Computed values

[DFT (PBEsol)] Al2InGaP3Sb in Amm2, no. 38: mh* (harmonic average over directions) = 0.186 m₀, modulus of rigidity (Hill average) = 37.76 GPa, VRH-averaged elastic modulus E = 96.29 GPa, ω_max(Γ) of the simulation cell = 417.5 1/cm, mixing energy relative to In3GaP3Sb and Al3GaP3Sb in the Amm2 structure = -8.730 meV per atom, ν_VRH = 0.275
[r2SCAN meta-GGA] TaVP2O10 in P4mm, no. 99: mh* (harmonic average over directions) = 1.759 m₀, modulus of rigidity (Hill average) = 59.84 GPa, VRH-averaged elastic modulus E = 151.4 GPa, ν_VRH = 0.265, polycrystalline longitudinal sound velocity = 6.347 km/s, S-wave velocity of the polycrystalline material = 3.591 km/s
[r2SCAN meta-GGA] AuCoS2 in R-3m, no. 166: mh* (harmonic average over directions) = 0.844 m₀
[r2SCAN meta-GGA] K2AgAuC4 in Pmmm, no. 47 (remark: doubtful): mh* (harmonic average over directions) = 0.672 m₀